Simulation summary

According to r2SCAN+rVV10, the band of the N-H stretch of weakly hydrogen-bonded NH2 bonded to Hf and Si (one mode per cell) at the reacting site after the step N-H* + HfCl4 → N-HfCl3* + HCl on (101) facet of SiO₂ (α-cristobalite) terminated by NH₂ at an areal density of 4.9 nm⁻² (1.6 nm² supercell) (remark: such values missed their lab check in r2SCAN+rVV10; one of several forms of this termination; the product may have lower forms; rough for a hydrogen-bonded group) has a Morse estimate of the anharmonic vibrational wave number of 3215 cm⁻¹.